Relaxed structures from a DFT study of Mg on Si's site next to interstitial O in SiC (P63mc)

They can include metastable forms and reference structures, such as a clean host or a free molecule. Learned potentials proposed many of the starting structures, and made any amorphous part.

A periodic cell (C200MgOSi199, charge -2), relaxed in HSE06:
401
Lattice="15.3642 0 0 -7.6821 13.3058 0 0 0 20.1129" pbc="T T T"
Si 0 0.001 -0.001
Si 9.217 0.001 -0.001
Si 12.291 0.001 0.001
Si -1.536 2.664 0.001
Si 10.754 2.663 -0.001
Si -3.072 5.323 0.001
Si -0.001 5.324 0
Si 3.07 5.324 0
Si -1.537 7.984 0
Si 1.534 7.984 0.002
Si 4.607 7.983 0.001
Si -0.002 10.644 0.001
Si 3.071 10.644 0.003
Si 6.145 10.644 0.001
C 3.064 0.001 1.872
C 6.14 0 1.878
C 9.215 0.003 1.882
C 12.288 0.002 1.884
C 15.36 0.001 1.882
C -1.538 2.664 1.885
C 1.531 2.664 1.881
C 4.603 2.664 1.876
C 7.679 2.665 1.876
C 10.754 2.664 1.882
C -3.074 5.325 1.885
C -0.003 5.325 1.886
C 3.067 5.326 1.884
C 6.139 5.327 1.877
C 9.218 5.325 1.878
C -4.611 7.984 1.881
C -1.539 7.986 1.886
C 1.532 7.987 1.888
C 4.604 7.988 1.885
C 7.679 7.986 1.879
C -3.077 10.641 1.876
C -0.004 10.646 1.885
C 3.068 10.647 1.887
C 6.142 10.646 1.884
C 9.215 10.644 1.88
Si -0.003 1.776 2.515
Si 3.067 1.775 2.508
Si 6.141 1.78 2.505
Si 9.215 1.779 2.513
Si 12.289 1.776 2.515
Si -1.54 4.437 2.518
Si 1.533 4.437 2.516
Si 4.605 4.438 2.512
Si 7.678 4.442 2.504
Si 10.752 4.437 2.516
Si -3.076 7.098 2.517
Si -0.004 7.099 2.519
Si 3.069 7.099 2.518
Si 6.141 7.101 2.511
Si 9.215 7.099 2.51
Si -4.614 9.757 2.511
Si -1.54 9.761 2.517
Si 1.532 9.762 2.52
Si 4.604 9.761 2.518
Si 7.678 9.758 2.513
Si -6.152 12.419 2.509
Si -3.086 12.416 2.496
Si -0.004 12.422 2.513
Si 3.068 12.423 2.517
Si 6.141 12.42 2.514
C -0.005 1.775 4.403
C 3.062 1.773 4.393
C 6.137 1.781 4.385
C 9.214 1.784 4.395
C 12.291 1.775 4.4
C -1.54 4.438 4.408
C 1.532 4.438 4.406
C 4.602 4.44 4.397
C 10.752 4.438 4.403
C 7.675 4.452 4.381
C -3.077 7.1 4.407
C -0.005 7.101 4.409
C 3.066 7.102 4.407
C 6.137 7.108 4.395
C 9.213 7.104 4.394
C -4.618 9.757 4.399
C -1.541 9.764 4.408
C 1.529 9.766 4.411
C 4.6 9.766 4.407
C 7.674 9.76 4.401
C -6.158 12.416 4.396
C -3.101 12.409 4.37
C -0.009 12.427 4.4
C 3.066 12.426 4.404
C 6.139 12.419 4.402
Si 9.213 0.015 5.033
Si 12.288 0.003 5.03
Si 15.357 -0.001 5.025
Si 1.532 2.661 5.028
Si 4.6 2.661 5.02
Si 7.676 2.685 5.017
Si 10.753 2.659 5.031
Si 13.824 2.662 5.031
Si -0.004 5.325 5.032
Si 3.07 5.325 5.032
Si 6.14 5.333 5.021
Si 9.21 5.33 5.022
Si 12.285 5.324 5.034
Si -1.542 7.989 5.033
Si 1.531 7.991 5.034
Si 4.603 7.991 5.03
Si 7.676 7.985 5.026
Si 10.747 7.985 5.028
Si -3.086 10.647 5.024
Si 6.14 10.647 5.029
Si 9.21 10.644 5.025
Si -0.007 10.659 5.038
Si 3.065 10.657 5.037
Si -4.624 13.303 5.018
Si -1.575 13.302 4.984
C -1.619 13.286 6.826
C 9.205 0.028 6.915
C 12.293 0 6.911
C -1.536 2.663 6.913
C 1.528 2.662 6.91
C 4.588 2.658 6.888
C 7.676 2.697 6.874
C 10.766 2.654 6.902
C -0.004 5.328 6.915
C 3.067 5.328 6.915
C 6.136 5.343 6.887
C 9.213 5.337 6.887
C 12.288 5.325 6.916
C -1.541 7.991 6.916
C 1.53 7.994 6.917
C 4.599 7.997 6.912
C 7.675 7.987 6.908
C 10.748 7.985 6.908
C -3.089 10.642 6.906
C 6.141 10.646 6.912
C 9.208 10.641 6.908
C -0.007 10.664 6.927
C 3.06 10.664 6.923
C -4.637 13.3 6.898
C 7.674 13.303 6.907
Si 7.575 0.896 7.42
Si 1.524 0.886 7.539
Si 4.58 0.89 7.526
Si 13.83 0.888 7.544
Si 3.069 3.548 7.548
Si -0.002 3.551 7.545
Si 6.115 3.567 7.547
Si 9.236 3.562 7.549
Si -1.542 6.215 7.546
Si 1.534 6.217 7.546
Si 4.607 6.218 7.548
Si 7.676 6.203 7.536
Si 10.743 6.209 7.548
Si -3.085 8.873 7.543
Si -0.006 8.887 7.549
Si 3.066 8.887 7.545
Si 6.142 8.871 7.543
Si 9.211 8.867 7.541
Si -4.622 11.531 7.539
Si -1.559 11.547 7.544
Si 4.609 11.538 7.546
Si 7.677 11.531 7.542
Si 10.759 0.891 7.559
Si 12.288 3.548 7.553
Si 1.522 11.574 7.558
C 7.28 0.794 9.151
C 5.934 3.686 9.345
C 9.405 3.655 9.349
C 1.517 0.887 9.431
C 4.509 0.877 9.414
C 10.926 0.878 9.449
C 13.885 0.89 9.435
C 0.003 3.557 9.435
C 3.026 3.55 9.435
C 12.341 3.552 9.44
C -1.531 6.22 9.436
C 1.531 6.223 9.436
C 7.679 6.206 9.426
C 10.77 6.244 9.437
C 4.58 6.265 9.436
C -3.085 8.859 9.433
C 0 8.889 9.439
C 3.065 8.889 9.438
C 6.147 8.869 9.436
C 9.213 8.866 9.434
C -4.63 11.52 9.433
C -1.597 11.477 9.436
C 4.63 11.525 9.442
C 7.683 11.527 9.436
C 1.55 11.552 9.458
O 8.486 1.064 9.81
Si 4.595 2.677 10.024
Si 10.777 2.684 10.038
Mg 7.638 2.755 10.03
Si -3.072 5.326 10.049
Si 3.071 5.326 10.048
Si 6.11 5.333 10.033
Si 9.243 5.312 10.032
Si -4.65 13.3 10.049
Si -1.671 13.262 10.032
Si -1.516 2.666 10.057
Si 1.524 2.663 10.053
Si 0.001 5.329 10.053
Si -4.61 7.984 10.055
Si -1.539 7.992 10.053
Si 1.532 7.994 10.056
Si 4.599 8.002 10.057
Si 7.681 7.966 10.051
Si -3.101 10.615 10.056
Si 3.089 10.641 10.067
Si 6.156 10.633 10.06
Si 9.212 10.633 10.055
Si -0.019 10.671 10.059
Si -7.663 13.3 10.058
Si 4.71 13.3 10.069
Si 1.848 13.225 10.195
C -1.525 2.656 11.947
C 1.537 2.657 11.944
C 4.611 2.654 11.932
C 10.766 2.654 11.943
C -3.069 5.321 11.942
C 0.003 5.322 11.942
C 3.075 5.321 11.94
C 6.148 5.319 11.939
C 9.222 5.317 11.939
C -4.609 7.982 11.946
C -1.535 7.984 11.942
C 1.54 7.985 11.944
C 4.614 7.982 11.947
C 7.685 7.976 11.943
C -3.078 10.637 11.947
C 0.005 10.644 11.945
C 9.221 10.638 11.946
C -7.666 13.299 11.949
C -4.607 13.298 11.942
C -1.524 13.3 11.929
C 3.093 10.635 11.958
C 6.157 10.637 11.95
C 1.619 13.264 12.034
C 4.646 13.292 11.963
C 7.688 2.653 12.131
Si 0.008 1.77 12.573
Si 3.084 1.773 12.56
Si 6.167 1.782 12.571
Si 9.217 1.78 12.589
Si 12.297 1.772 12.571
Si -1.535 4.433 12.566
Si 1.542 4.432 12.565
Si 4.62 4.425 12.558
Si 7.686 4.409 12.583
Si 10.751 4.427 12.563
Si -3.073 7.093 12.566
Si 0.002 7.096 12.567
Si 3.078 7.092 12.567
Si 6.15 7.08 12.565
Si 9.221 7.08 12.565
Si 4.623 9.745 12.579
Si 7.689 9.745 12.571
Si -4.608 9.751 12.574
Si -1.535 9.759 12.567
Si 1.544 9.758 12.572
Si -6.134 12.412 12.574
Si -3.06 12.417 12.565
Si 0.02 12.421 12.563
Si 3.127 12.393 12.634
Si 6.171 12.41 12.584
C 0.005 1.769 14.468
C 3.072 1.77 14.461
C 6.128 1.757 14.484
C 9.246 1.761 14.494
C 12.302 1.768 14.47
C -1.533 4.433 14.463
C 1.539 4.433 14.461
C 4.613 4.43 14.462
C 10.758 4.431 14.466
C 7.686 4.456 14.49
C -3.069 7.094 14.463
C 0.003 7.096 14.462
C 3.076 7.094 14.463
C 6.147 7.095 14.464
C 9.223 7.095 14.464
C -4.606 9.754 14.467
C -1.532 9.756 14.463
C 1.544 9.758 14.468
C 4.618 9.751 14.473
C 7.688 9.752 14.467
C -6.139 12.413 14.468
C -3.069 12.413 14.462
C 0.008 12.421 14.465
C 3.103 12.402 14.509
C 6.161 12.411 14.476
Si 6.147 -0.001 15.087
Si -1.531 2.658 15.083
Si 1.541 2.658 15.08
Si 4.611 2.654 15.084
Si 7.685 2.657 15.057
Si 10.763 2.656 15.091
Si 0.003 5.32 15.08
Si 3.079 5.317 15.078
Si 6.15 5.321 15.086
Si 9.22 5.321 15.088
Si 12.291 5.318 15.08
Si -4.608 7.979 15.081
Si -1.534 7.982 15.08
Si 1.541 7.982 15.082
Si 4.615 7.977 15.084
Si 7.686 7.976 15.081
Si -6.141 10.64 15.084
Si -3.07 10.643 15.08
Si 0.005 10.648 15.081
Si 3.084 10.633 15.101
Si 6.154 10.638 15.089
Si -7.672 13.302 15.088
Si -4.602 13.304 15.079
Si 1.551 13.303 15.092
Si 4.628 13.304 15.101
C 0.005 -0.001 16.975
C 12.3 0 16.984
C -1.532 2.661 16.973
C 1.538 2.661 16.969
C 4.607 2.662 16.974
C 7.684 2.659 16.964
C 10.763 2.662 16.98
C -3.069 5.322 16.97
C 0.002 5.322 16.969
C 3.073 5.322 16.969
C 6.143 5.323 16.976
C 9.225 5.323 16.977
C -4.607 7.981 16.97
C -1.534 7.982 16.969
C 1.538 7.982 16.971
C 4.61 7.98 16.973
C 7.684 7.981 16.971
C -6.144 10.642 16.972
C -3.07 10.642 16.969
C 0.003 10.642 16.971
C 3.076 10.637 16.984
C 6.149 10.641 16.976
C -4.606 13.304 16.969
C -1.534 13.299 16.976
C 1.541 13.299 16.981
Si 1.54 0.888 17.597
Si 4.613 0.887 17.596
Si 7.685 0.888 17.595
Si 10.758 0.887 17.602
Si 13.833 0.889 17.604
Si 0.003 3.548 17.597
Si 3.074 3.548 17.598
Si 6.149 3.545 17.593
Si 9.219 3.545 17.594
Si 12.295 3.549 17.602
Si -1.535 6.209 17.597
Si 1.538 6.208 17.597
Si 4.609 6.207 17.6
Si 7.683 6.205 17.597
Si 10.758 6.207 17.599
Si -3.071 8.868 17.595
Si 0.002 8.87 17.598
Si 3.074 8.866 17.604
Si 6.147 8.866 17.6
Si 9.22 8.867 17.597
Si -4.607 11.53 17.595
Si -1.534 11.53 17.599
Si 1.538 11.529 17.604
Si 4.613 11.529 17.605
Si 7.685 11.53 17.6
C 1.535 0.889 19.487
C 4.608 0.887 19.488
C 7.682 0.887 19.489
C 10.755 0.887 19.494
C 13.829 0.889 19.494
C 6.144 3.549 19.487
C 9.219 3.548 19.488
C 0 3.55 19.49
C 3.07 3.551 19.49
C 12.293 3.55 19.493
C -1.536 6.21 19.491
C 1.535 6.211 19.491
C 4.605 6.211 19.491
C 7.681 6.209 19.489
C 10.757 6.21 19.49
C -3.073 8.869 19.487
C -0.001 8.87 19.491
C 3.071 8.869 19.495
C 6.144 8.87 19.491
C 9.218 8.869 19.489
C -4.61 11.531 19.487
C -1.537 11.529 19.49
C 1.535 11.53 19.495
C 4.609 11.531 19.495
C 7.681 11.532 19.492
Si 3.07 0.001 20.105
Si 6.145 0 20.108
Si 1.535 2.663 20.111
Si 4.607 2.663 20.107
Si 7.681 2.662 20.107
Si 6.143 5.322 20.108
Si 9.219 5.322 20.108
Si -4.609 7.983 20.11
Si 7.681 7.982 20.11
Si -6.146 10.644 20.109
Si -3.073 10.642 20.107

A periodic cell (C200MgOSi199), relaxed in DD-r2SCAN (15.1% exact exchange):
401
Lattice="15.3472 0 0 -7.6736 13.2911 0 0 0 20.0951" pbc="T T T"
Si 9.21 0.003 -0.001
Si 12.276 0.003 -0.001
Si 10.743 2.659 -0.001
Si -3.07 5.315 0.001
Si 9.208 5.315 0.001
Si -1.535 7.972 -0.001
Si 1.535 7.975 -0.001
Si 4.604 7.975 -0.001
Si 7.673 7.972 -0.001
Si 10.743 7.971 0.001
Si 0.002 10.634 -0.002
Si 3.069 10.634 0.002
Si 6.136 10.634 -0.002
C -0.004 0.007 1.874
C 3.069 0.011 1.87
C 6.143 0.007 1.874
C 9.21 0.005 1.881
C 12.276 0.005 1.881
C -1.537 2.664 1.88
C 1.529 2.671 1.866
C 4.61 2.671 1.866
C 7.675 2.664 1.88
C 10.743 2.663 1.883
C -3.07 5.32 1.885
C -0.003 5.324 1.879
C 3.069 5.325 1.875
C 6.142 5.324 1.879
C 9.209 5.32 1.885
C -4.604 7.976 1.883
C -1.536 7.978 1.882
C 1.534 7.98 1.883
C 4.604 7.98 1.883
C 7.674 7.978 1.882
C -6.14 10.636 1.876
C -3.069 10.636 1.876
C 0.002 10.637 1.879
C 3.069 10.637 1.885
C 6.136 10.637 1.879
Si -0.001 1.78 2.503
Si 3.069 1.796 2.478
Si 6.14 1.78 2.503
Si 9.208 1.777 2.511
Si 12.277 1.777 2.511
Si -1.535 4.436 2.511
Si 1.533 4.442 2.501
Si 4.605 4.442 2.501
Si 7.673 4.436 2.511
Si 10.743 4.434 2.513
Si -3.07 7.092 2.512
Si -0.001 7.095 2.51
Si 3.069 7.095 2.509
Si 6.139 7.095 2.51
Si 9.208 7.092 2.512
Si -4.604 9.75 2.498
Si -1.531 9.751 2.5
Si 1.535 9.752 2.511
Si 4.603 9.752 2.511
Si 7.669 9.751 2.5
Si -6.142 12.414 2.49
Si -3.067 12.414 2.49
Si 0.002 12.41 2.505
Si 3.069 12.41 2.511
Si 6.136 12.41 2.505
C 3.069 1.822 4.348
C 0 1.783 4.391
C 6.139 1.783 4.391
C 9.208 1.779 4.401
C 12.278 1.779 4.401
C -1.535 4.439 4.401
C 7.674 4.439 4.401
C 10.743 4.437 4.404
C 1.532 4.454 4.386
C 4.607 4.454 4.386
C -3.07 7.097 4.404
C -0.002 7.101 4.4
C 3.069 7.103 4.399
C 6.141 7.101 4.4
C 9.209 7.097 4.404
C -4.604 9.753 4.387
C -1.528 9.753 4.389
C 1.534 9.756 4.402
C 4.604 9.756 4.402
C 7.666 9.753 4.389
C -6.14 12.42 4.374
C -3.069 12.42 4.374
C 0.004 12.411 4.391
C 3.069 12.412 4.4
C 6.135 12.411 4.391
Si 3.069 0.065 4.939
Si 6.144 0.007 5.006
Si 9.209 0.007 5.021
Si 12.277 0.007 5.021
Si 15.341 0.007 5.006
Si -1.534 2.665 5.022
Si 1.533 2.686 5
Si 4.606 2.686 5
Si 7.672 2.665 5.022
Si 10.743 2.663 5.024
Si -3.07 5.322 5.024
Si -0.002 5.33 5.018
Si 3.069 5.331 5.015
Si 6.14 5.33 5.018
Si 9.208 5.322 5.024
Si -4.604 7.982 5.021
Si -1.535 7.984 5.021
Si 1.534 7.985 5.022
Si 4.604 7.985 5.022
Si 7.674 7.984 5.021
Si -3.058 10.64 4.975
Si 0.002 10.644 5.021
Si 3.069 10.642 5.023
Si 6.136 10.644 5.021
Si 9.196 10.64 4.975
C 3.069 0.104 6.784
C 6.149 0.001 6.881
C 9.21 0.005 6.904
C 12.276 0.005 6.904
C 15.336 0.001 6.881
C -1.535 2.665 6.906
C 1.53 2.698 6.87
C 4.608 2.698 6.87
C 7.673 2.665 6.906
C 10.743 2.664 6.907
C -3.07 5.325 6.909
C -0.005 5.337 6.901
C 3.069 5.335 6.899
C 6.144 5.337 6.901
C 9.209 5.325 6.909
C -4.604 7.986 6.915
C -1.541 7.994 6.908
C 1.533 7.987 6.906
C 4.606 7.987 6.906
C 7.679 7.994 6.908
C -6.135 10.649 6.871
C -3.074 10.649 6.871
C -0.007 10.642 6.91
C 3.069 10.64 6.908
C 6.146 10.642 6.91
Si -4.604 11.622 7.192
Si 1.498 0.935 7.507
Si 4.641 0.935 7.507
Si 7.676 0.89 7.538
Si 10.743 0.89 7.536
Si 13.81 0.89 7.538
Si 9.207 3.548 7.536
Si 12.278 3.548 7.536
Si -0.003 3.564 7.53
Si 3.069 3.558 7.519
Si 6.141 3.564 7.53
Si -1.537 6.215 7.535
Si 1.534 6.213 7.533
Si 4.605 6.213 7.533
Si 7.676 6.215 7.535
Si 10.743 6.206 7.539
Si -3.075 8.877 7.533
Si 0 8.871 7.537
Si 3.069 8.869 7.536
Si 6.139 8.871 7.537
Si 9.214 8.877 7.533
Si -1.544 11.535 7.531
Si 1.533 11.527 7.536
Si 4.605 11.527 7.536
Si 7.682 11.535 7.531
O -4.604 11.984 8.826
C 1.338 1.01 9.318
C 4.801 1.01 9.318
C 7.71 0.88 9.428
C 10.743 0.886 9.426
C 13.775 0.88 9.428
C 3.069 3.549 9.41
C 9.212 3.547 9.425
C 12.274 3.547 9.425
C -0.027 3.593 9.42
C 6.165 3.593 9.42
C -1.54 6.21 9.426
C 1.534 6.21 9.424
C 4.604 6.21 9.424
C 7.679 6.21 9.426
C 10.743 6.199 9.43
C -3.061 8.832 9.437
C 9.199 8.832 9.437
C 0.002 8.863 9.43
C 3.069 8.864 9.427
C 6.136 8.863 9.43
C -1.546 11.517 9.436
C 1.537 11.52 9.428
C 4.601 11.52 9.428
C 7.685 11.517 9.436
C -4.604 11.141 9.81
Si -0.007 0.033 10.031
Si 6.145 0.033 10.031
Si 9.22 0.003 10.05
Si 12.266 0.003 10.05
Mg 3.069 0.269 10.04
Si -1.536 2.659 10.039
Si 1.496 2.678 10.011
Si 4.642 2.678 10.011
Si 7.675 2.659 10.039
Si 10.743 2.657 10.046
Si -3.068 5.312 10.049
Si -0.005 5.331 10.047
Si 3.069 5.312 10.039
Si 6.144 5.331 10.047
Si 9.207 5.312 10.049
Si 1.54 7.974 10.05
Si 4.599 7.974 10.05
Si 3.069 10.631 10.05
Si -1.512 7.955 10.06
Si 7.65 7.955 10.06
Si 10.743 7.954 10.066
Si 0.013 10.634 10.055
Si 6.126 10.634 10.055
Si -2.913 10.523 10.209
Si 9.051 10.523 10.209
C 1.536 2.639 11.915
C 4.602 2.639 11.915
C 7.672 2.65 11.928
C 13.814 2.65 11.928
C 10.743 2.652 11.931
C 0.004 5.307 11.932
C 3.069 5.306 11.926
C 6.135 5.307 11.932
C 9.206 5.308 11.934
C 12.279 5.308 11.934
C -1.524 7.958 11.945
C 1.537 7.967 11.935
C 4.601 7.967 11.935
C 7.662 7.958 11.945
C 10.743 7.961 11.947
C 0.005 10.622 11.943
C 3.069 10.628 11.934
C 6.133 10.622 11.943
C -1.537 13.277 11.93
C 1.537 13.283 11.935
C 4.601 13.283 11.935
C 7.675 13.277 11.93
C -3.027 10.58 12.043
C 9.165 10.58 12.043
C -4.604 13.203 12.088
Si 3.069 1.739 12.554
Si 0.004 1.759 12.554
Si 6.135 1.759 12.554
Si 9.207 1.766 12.558
Si 12.279 1.766 12.558
Si -1.531 4.419 12.559
Si 1.539 4.41 12.551
Si 4.599 4.41 12.551
Si 7.669 4.419 12.559
Si 10.743 4.421 12.561
Si -3.063 7.073 12.572
Si 0.01 7.07 12.568
Si 3.069 7.076 12.56
Si 6.128 7.07 12.568
Si 9.201 7.073 12.572
Si -4.604 9.715 12.615
Si -1.495 9.711 12.623
Si 1.542 9.739 12.566
Si 4.597 9.739 12.566
Si 7.633 9.711 12.623
Si -6.155 12.38 12.602
Si -3.054 12.38 12.602
Si 0 12.401 12.563
Si 3.069 12.4 12.565
Si 6.138 12.401 12.563
C -0.001 1.761 14.449
C 6.139 1.761 14.449
C 9.208 1.766 14.449
C 12.277 1.766 14.449
C -1.534 4.422 14.45
C 1.536 4.418 14.445
C 4.603 4.418 14.445
C 7.672 4.422 14.45
C 3.069 1.76 14.453
C 10.743 4.424 14.451
C -3.067 7.081 14.46
C 0.005 7.076 14.457
C 3.069 7.078 14.45
C 6.134 7.076 14.457
C 9.205 7.081 14.46
C -4.604 9.733 14.488
C -1.516 9.725 14.492
C 1.539 9.738 14.456
C 4.6 9.738 14.456
C 7.654 9.725 14.492
C -6.158 12.383 14.489
C -3.051 12.383 14.489
C 0.004 12.395 14.456
C 3.069 12.398 14.454
C 6.135 12.395 14.456
Si 1.534 2.647 15.068
Si 4.604 2.647 15.068
Si 7.672 2.649 15.069
Si 13.813 2.649 15.069
Si 10.743 2.651 15.07
Si 0.004 5.304 15.07
Si 3.069 5.305 15.067
Si 6.135 5.304 15.07
Si 9.206 5.306 15.074
Si 12.279 5.306 15.074
Si -1.527 7.956 15.091
Si 1.538 7.966 15.075
Si 4.601 7.966 15.075
Si 7.665 7.956 15.091
Si 10.743 7.96 15.089
Si -3.058 10.618 15.098
Si 0.011 10.627 15.088
Si 3.069 10.627 15.076
Si 6.127 10.627 15.088
Si 9.197 10.618 15.098
Si -4.604 13.274 15.072
Si -1.528 13.282 15.084
Si 1.536 13.285 15.073
Si 4.602 13.285 15.073
Si 7.666 13.282 15.084
C 1.534 2.652 16.952
C 4.604 2.652 16.952
C 7.674 2.654 16.953
C 10.743 2.654 16.955
C 13.811 2.654 16.953
C 0.001 5.31 16.954
C 3.069 5.311 16.951
C 6.138 5.31 16.954
C 9.208 5.31 16.957
C 12.278 5.31 16.957
C -1.533 7.964 16.968
C 1.536 7.97 16.958
C 4.603 7.97 16.958
C 7.671 7.964 16.968
C 10.743 7.964 16.967
C -3.067 10.623 16.974
C 0.005 10.63 16.967
C 3.069 10.629 16.96
C 6.133 10.63 16.967
C 9.205 10.623 16.974
C -4.604 13.284 16.959
C -1.53 13.288 16.964
C 1.536 13.288 16.957
C 4.603 13.288 16.957
C 7.668 13.288 16.964
Si 1.534 0.881 17.582
Si 4.604 0.881 17.582
Si 7.676 0.884 17.586
Si 10.743 0.884 17.584
Si 13.809 0.884 17.586
Si -0.001 3.539 17.58
Si 3.069 3.539 17.578
Si 6.139 3.539 17.58
Si 9.208 3.539 17.583
Si 12.277 3.539 17.583
Si -1.534 6.193 17.588
Si 1.535 6.197 17.582
Si 4.603 6.197 17.582
Si 7.672 6.193 17.588
Si 10.743 6.193 17.588
Si -3.069 8.851 17.594
Si 0.002 8.856 17.589
Si 3.069 8.858 17.586
Si 6.136 8.856 17.589
Si 9.207 8.851 17.594
Si -4.604 11.514 17.589
Si -1.532 11.516 17.591
Si 1.537 11.518 17.589
Si 4.601 11.518 17.589
Si 7.67 11.516 17.591
C 1.533 0.888 19.469
C 4.605 0.888 19.469
C 7.677 0.888 19.473
C 10.743 0.888 19.473
C 13.809 0.888 19.473
C -0.003 3.546 19.468
C 3.069 3.546 19.466
C 6.142 3.546 19.468
C 9.209 3.544 19.473
C 12.276 3.544 19.473
C -1.536 6.2 19.475
C 1.534 6.203 19.471
C 4.605 6.203 19.471
C 7.674 6.2 19.475
C 10.743 6.199 19.477
C -3.07 8.857 19.479
C 0 8.86 19.476
C 3.069 8.861 19.475
C 6.138 8.86 19.476
C 9.208 8.857 19.479
C -4.604 11.519 19.475
C -1.533 11.519 19.476
C 1.536 11.521 19.477
C 4.602 11.521 19.477
C 7.671 11.519 19.476
Si -0.003 0.003 20.089
Si 3.069 0.003 20.085
Si 6.141 0.003 20.089
Si -1.536 2.66 20.092
Si 1.531 2.662 20.083
Si 4.607 2.662 20.083
Si 7.675 2.66 20.092
Si -0.001 5.317 20.092
Si 3.069 5.318 20.088
Si 6.14 5.317 20.092
Si -6.14 10.633 20.091
Si -3.069 10.633 20.091
